CuAgAl2S3Te (P1), P1 order with 50% unlike pairs by r²SCAN → E − E(P1 order, 67% unlike pairs) 51.92 meV/atom
ordered InAs0.4P0.4Sb0.2 (P1), ordered, space group P1, 44% unlike pairs by vdW-DF-cx (remark: doubtful: it includes the strain energy of another functional's geometry) → E − E(P1 order, 67% unlike pairs) 1.489 meV/atom
Ag2CdGeTe3S (Cm), ordered, space group Cm, 50% unlike pairs by TPSSh (remark: doubtful: it includes the strain energy of another functional's geometry) → E − E(P1 order, 67% unlike pairs) 5.037 meV/atom
HfZr2S5Te (P1), ordered, space group P1, 56% unlike pairs by LDA (remark: doubtful: it includes the strain energy of another functional's geometry) → E − E(P1 order, 67% unlike pairs) 0.324 meV/atom
Zn5Te2SSe2 (P1), P1 order with 61% unlike pairs by HSE06 → E − E(P1 order, 67% unlike pairs) 0.073 meV/atom